First-principles data

Compound, Functional, Formation energy [eV/atom]
charge-disproportionated CaFeO3, PBE0, -2.07